RPBE on rescaled r2SCAN geometries run on IrAl intermetallic [#221], free-standing wire, 1.47 nm across and running along [100],, 38 atoms per unit cell, composition Al19Ir19, T = 300 K, transport along the wire axis (remark: not checked against measurements) finished: ballistic conductance at E − E_F = -0.2 eV = 14.8 G₀, ballistic conductance at E − E_F = -0.1 eV = 13.7 G₀, ballistic conductance at E − E_F = +0.1 eV = 15.0 G₀, ballistic conductance at E − E_F = +0.2 eV = 14.9 G₀
RPBE on rescaled PBEsol geometries run on cobalt metal (Co) [#194], free-standing wire, 0.86 nm across and running along [10-10],, 24 atoms/cell, 300 K, I ∥ wire axis (remark: not checked against measurements; a lower magnetic state may have been missed) finished: ballistic Landauer conductance = 8.01 G₀, specific ballistic conductance G_b/A = 1.01 ×10¹⁵ S/m², ballistic conductance per area normalized to the bulk value = 0.978, conductivity relative to bulk at the same constant relaxation time = 0.888, majority-spin fraction of the ballistic conductance = 56 %